Simulation summary

Q: What does HSE06 on r2SCAN geometries give for Si-substituted GaAlAs₂ (P-4m2, 12.5% of the Ga sublattice, dopant concentration 1.4×10²¹ cm⁻³) (ordered alloy, periodically repeated neutral dopants, lattice constants fixed at the undoped r2SCAN values, no SOC) (remark: this method missed its lab check)?
A: The computed Eg(charged) − Eg(neutral) for the undoped host with as many extra electrons in jellium is -0.018 eV.

Task: estimate the DD-RSH-CAM result for Naᵢ in ordered Mg₀.₅Zn₀.₅O [Pmc2₁, #26] (alloy with an ordered atomic arrangement) (remark: a lower state may be missing; this method missed its lab check).
Answer: maximum stable charge state 1 e and minimum stable charge state 0.00 e

Task: estimate the rev-vdW-DF2 result for HCHO(ads) → HCO(ads) + H(ads) on Ru(0001) at a CH₃ precoverage of 5.9 nm⁻² (A = 1.02 nm²) (remark: not checked against measurements; an adsorbed state may be short-lived).
Answer: ΔE_rxn (species adsorbed separately) -0.54 eV

Q: What does rev-vdW-DF2 give for the reaction SiH4* → SiH3* + H* on Si-terminated PtSi(011) (axes b < a < c) precovered with 3.8 CH3 per nm² (1.58 nm² cell) (remark: this method missed its lab check on clean surfaces' barriers)?
A: The forward activation barrier from the adsorbed reactant is 0.58 eV, the activation energy of the reverse reaction from the separately adsorbed products is 1.82 eV and the transition-state energy referenced to the vapour-phase reactant is 0.32 eV.

Task: estimate the r2SCAN with HSE06 band edges result for Er_Nb in ζ-niobium pentoxide (remark: the host's gap is unsure; the carriers probably lie mostly on the host's atoms; 4f levels left out).
Answer: E(0/2−) - E_VBM 1.44 eV and E_CBM - E(0/2−) 2.62 eV

Q: What does HSE06 ΔSCF on r2SCAN+rVV10 geometries give for a C atom (in C12H29N3Ta; bonded to N and 3 C) of the adsorbed product of the step O-H* + Ta(NtBu)(NEt2)3 → O-Ta(NtBu)(NEt2)2* + HNEt2 on am-InGaZnO₄ with a surface OH concentration of 6.9 per nm² (surface coverage 0.86 nm⁻²) (remark: not checked against measurements; one small patch, and a learned potential made the glass; the surface is metastable, as it has a lower form; the product may have lower forms)?
A: The core-level C 1s binding-energy shift (relative to C bonded to N and 3 C in gaseous Ta(NtBu)(NEt2)3) is -0.48 eV.

Task: estimate the optB88-vdW//rev-vdW-DF2 result for the reaction Rh(EtCp)(CO)2* → Rh(EtCp)(CO)* + CO* on Rh(111) precovered with 7.6 CO per nm² (1.57 nm² cell) (remark: the same calculation in rev-vdW-DF2 missed its lab check on clean surfaces' barriers; any barrier to entering the layer is left out).
Answer: transition-state energy referenced to the vapour-phase reactant -3.00 eV

Task: estimate the HISS result for Cuᵢ-Sc_Hf in m-hafnium oxide (total magnetic moment 0 μB for q = +2 and 1 μB for q = +1) (remark: the host also self-traps holes; such barriers missed their lab check, and real ones can be far lower).
Answer: classical thermal barrier for hole capture from the 1D configuration-coordinate model, starting charge state +1 0.00 eV and Eb (Marcus), hole capture, q = +1 0.00 eV

Task: estimate the HISS result for oxygen vacancy (V_O) close to the interface between amorphous HfO₂ and amorphous SiO₂ (z = 2.7 Å into amorphous HfO₂, with z = 0 at interface 1) (remark: one site in one model; the same calculation in HSE06 missed its lab check).
Answer: +1/0 trap level above the valence band edge of amorphous HfO₂ 5.06 eV

Q: What does r2SCAN give for one impact of a neutral 25 eV Kr atom on GaN(0001) with 0.75 ML Cl (three per four top-layer Ga atoms) (normal incidence, b(Cl) = 1.42 Å and b(Ga) = 0.16 Å, with Cl 1.8 Å above and Ga 0.1 Å below the top, Ts = 0 K, taken at maximum projectile force) (remark: not checked against measurements; one trajectory, not a mean)?
A: The E_pot relative to the resting slab plus the isolated projectile is 9.80 eV.

Q: What does HSE06 give for P_In-Mg_In in zincblende indium phosphide (ground-state configuration in each charge state)?
A: The ε(+1/0) − E_VBM at ΔV/V = -1.5% (hydrostatic) is 1.245 eV, the ε(+1/0) − E_VBM at ΔV/V = +1.5% (hydrostatic) is 1.195 eV, the defect level (+1/0) above Ev with -2% biaxial strain in the (001) plane, in the energetically preferred orientation is 1.158 eV, the defect level (+1/0) above Ev with +2% biaxial strain in the (001) plane, in the energetically preferred orientation is 1.056 eV, the ε(+1/0) − E_VBM for the lowest-energy orientation under [110] uniaxial stress at -1% strain is 1.147 eV and the ε(+1/0) − E_VBM for the lowest-energy orientation under [110] uniaxial stress at +1% strain is 1.155 eV.

Task: estimate the r2SCAN ΔSCF on r2SCAN+rVV10 geometries result for a surface Al atom (bonded to 3 O, and to F of the adsorbate; 0.5 Å above the adsorbate-free surface's top heavy atom) beside the adsorbed product of the step WF5* → WF4* + F* (earlier: WF6 dissociates at its bond to F) on bare α-Al2O3(0001) (coverage 0.73 per nm²) (remark: its lab check passed, but had no case like this; its calibration, in a metal, may not carry over; the product may have lower forms).
Answer: binding energy Eb of the aluminum 2p3/2 level with respect to the vacuum level of the surface without adsorbates (calibrated to one measured line) 77.64 eV

Q: What does DD-PBE0 on HSE06 geometries give for Hᵢ-Ga_Si in 4H-silicon carbide (4H polytype, charge -1, spin 1/2, on the quasi-cubic site of Si, about Cs symmetry, nucleus: Si with 4 C at 1.87 to 1.91 Å and 1 H at 1.95 Å, 1.95 Å from the atom with the most spin, mean of 2 alike) (remark: this charge is never the stable one)?
A: The Voronoi spin population of the atom is 0.015 electrons.

Task: estimate the HSE06 on r2SCAN geometries result for an O atom (bonded to 2 In and 2 Zn at 1.96 to 2.20 Å) in amorphous In-Zn oxide (In:Zn = 1:2) (defect-free, quenched sample 3) (remark: such values missed their lab check; a learned potential made the glass).
Answer: C_Q(¹⁷O) 2.66 MHz

Q: What does LAK on r2SCAN geometries give for a Ga atom (bonded to 4 O; 3.78 Å from the defect) at an O vacancy with one H 2.3 Å away (charge -1; as H on metal; the missing O was bonded to 1 Ga and 3 Zn; the metals nearest to the vacant site are Zn at 1.3 Å, Ga at 1.5 Å, Zn at 2.0 Å, Zn at 2.4 Å and Zn at 3.5 Å) in amorphous Ga-Zn-O with Ga:Zn = 1:5 (remark: such values missed their lab check; a learned potential made the glass; metals trap two of the electrons, and in HSE06 such forms are almost never as stable as charge +1; the sign means little, as η is near 1)?
A: The ⁷¹Ga quadrupolar coupling constant C_Q is -13.6 MHz.

Task: estimate the r2SCAN result for KTaO₃ (potassium tantalate) [Pm-3m, #221] (cubic perovskite lattice, sheared along [1-10] on the (110) plane, other strains unconstrained).
Answer: small-strain shear modulus 192 GPa